First-principles data

compound, system, method, remark, result
cubic BAs, "interstitial He atom, in the most stable geometry along its diffusion pathway", DFT (PBEsol), not checked against measurements, isotropic elastic dipole in charge state 0 (positive for lattice expansion) 4.0 eV
cubic GaAs, "Ag on the Ga site, ground-state configuration in each charge state", DD-r2SCAN, -, "diagonal component of the isotropic elastic dipole tensor, P_11 = P_22 = P_33 (charge state -2, E_F at VBM, positive for lattice expansion) 3.4 eV"